First-principles data

(101) surface of α-cristobalite SiO2 with 4.9 Q³ silanols/nm², band of the bend of OH bonded to Si (mixed with the Si-O stretch of OH bonded to Si; the higher in wavenumber of 2 such; one mode per cell) at the reacting site before the step O-SiH2I* + H2O → O-SiH2(OH)* + HI (earlier: SiH2I2 binds at O-H and loses I as HI), slab model with a cell area of 1.6 nm² by r2SCAN+rVV10 (remark: such values missed their lab check in r2SCAN+rVV10) -> harmonic wavenumber 908 cm-1
amorphous SrTiO3, reaction Sr-O + H2 → Sr-H + H-O of one molecule with one Sr-O bond, lowest found in a search over such bonds by rev-vdW-DF2 on r2SCAN+rVV10 geometries (remark: barely checked against measurements; a learned potential made the glass; probably about 0.2 eV too low, to judge by coupled cluster on molecules; the search is unsure in glasses with a metal; reducing the cations instead may be far more favourable; the attacked bond doesn't fully break) -> transition-state energy relative to the gas-phase molecule and pristine glass 0.38 eV
GaF3(01-12) at its sixfold site, ligand transfer F* + SiHCl(CH3)2 → Cl* + SiHF(CH3)2, which hands Cl to a top Ga atom (originally bonded to 6 F), 2.01 nm² cell by rev-vdW-DF2//r2SCAN+rVV10 (remark: r2SCAN+rVV10 missed its lab check on barriers; a lower path may exist; a more strongly bound state lies off this path) -> effective barrier including desorption, defined as the largest rise from any state to a later state 1.08 eV
gaseous Mo(NH2), name: amidomolybdenum by binary-encounter-Bethe (BEB) theory on G0W0 levels//ωB97X-D3(BJ) (remark: not checked against measurements; a structure keeps a stray imaginary mode) -> total ionisation cross section σ_ion for 8 eV electrons 0.243 Å², total ionisation cross section σ_ion for 10 eV electrons 1.30 Å², total ionisation cross section σ_ion for 12 eV electrons 2.51 Å², total ionisation cross section σ_ion for 15 eV electrons 4.16 Å², total ionisation cross section σ_ion for 20 eV electrons 6.33 Å², total ionisation cross section σ_ion for 30 eV electrons 8.74 Å²
CH3CH(CH3)CH3* → CH3CH(CH2)CH3* + H* on the Al-terminated Ni2Al3(10-11) surface by RPBE//rev-vdW-DF2 -> transition-state energy relative to the gas-phase reactant 1.45 eV
tetragonal barium titanate (P4mm), interstitial Ag atom by r2SCAN with HSE06 band edges (remark: the perfect host is probably unstable at 0 K; a lower state may be missing) -> ZPL of the conduction-band-to-defect transition (initial charge state +3) 1.78 eV, relaxation energy for electron capture in charge state +3 1.13 eV, ⟨ħω⟩ (e⁻ capture, initial q = +3) 76 meV, lower limit of the Huang-Rhys parameter for electron capture at q = +3 14.9, classical ΔEb for nonradiative electron capture at charge +3 0.10 eV
PtF4 adsorbed on Pt(111) by RPBE//rev-vdW-DF2 (remark: the same calculation in rev-vdW-DF2 missed its lab check) -> adsorption energy (negative values indicate binding) -1.48 eV, formation energy relative to Pt(s), HF(g) and H2(g) 3.92 eV
gaseous PtCp2, name: bis(cyclopentadienyl)platinum by G0W0@ωB97X-D3(BJ)//ωB97X-D3(BJ) (remark: not checked against measurements) -> binding energy of occupied level 19 counted down from the HOMO, degenerate levels counted once 26.7 eV
reaction Ru(cymene)(chd)* + O* → Ru(chd)* + cyclo[C(CH(CH3)2)CH(O)CHC(CH3)CHCH]* on Ru(0001) precovered with 5.0 O per nm², 1.59 nm² cell, chd: 1,3-cyclohexadiene, cymene: p-cymene by harmonic transition-state theory on r2SCAN+rVV10//rev-vdW-DF2 (remark: the same calculation in rev-vdW-DF2 missed its lab check on clean surfaces' barriers; only an estimate, as no saddle converged; may be too fast, as any rise to the separated fragments isn't counted) -> log₁₀(k1/s⁻¹), forward step, per site with θ = 1 for each adsorbed reactant, T = 200 °C -4.8, log₁₀(k1/s⁻¹), forward step, per site with θ = 1 for each adsorbed reactant, T = 300 °C -1.8, log₁₀(k1/s⁻¹), forward step, per site with θ = 1 for each adsorbed reactant, T = 400 °C 0.3
clean Si-Co-Si trilayer-terminated CoSi2(111), Si atom (in I2Si; bonded to 2 I, and to Co and Si of the surface) of reacted SiI4 (split into I2Si (on Co and Si) and 2 × I (on Co and Si)), areal coverage of 0.91 per square nanometer by r2SCAN on r2SCAN+rVV10 geometries (remark: other products may be lower) -> ground-state Bader charge of Si 0.69 e, Bader charge of Si with the core hole (hole charge included) -0.28 e, change in adsorbate Bader electron population from the ground state to the core-hole state (overestimates electron transfer) 1.46
ruthenium monosilicide (Pm-3m), Ru vacancy diffusion, self-diffusion, chemical potentials bounded by the elemental phases or spontaneous vacancy formation, competing compounds not considered by RPBE on r2SCAN geometries (remark: the same calculation in r2SCAN missed its lab check; sensitive to the numerical settings; diffusion in real samples may be far faster) -> Q with thermal equilibrium vacancies (Ru-rich limit) 4.72 eV, Q with thermal equilibrium vacancies (Si-rich limit) 4.25 eV
monoclinic gallium oxide, pair made of F at the O position and Mg at the Ga position, charge +1, spin 1/2, on the O site with 3 Ga at a mean 1.91 Å and the Ga site with 6 O at a mean 2.00 Å, about C1 symmetry, nucleus: Ga with 6 O at 1.93 to 2.11 Å, 2.11 Å from the atom with the most spin by hybrid DFT (HSE06) (remark: the isotropic part lacks core polarization) -> isotropic hyperfine parameter a(⁶⁹Ga) -38.6 MHz, anisotropic part (A∥ − a_iso)/2 of the ⁶⁹Ga hyperfine interaction -0.36 MHz